crystal, system, method, spin population summed over all Au atoms [electrons], spin population summed over all N atoms [electrons], spin population summed over all Si atoms [electrons]
c-Si, "Au_{Si}–N_{Si} pair, charge +1, spin 1/2, about C1 symmetry", PBEsol on HSE06 geometries, 0.15, 0.01, 0.84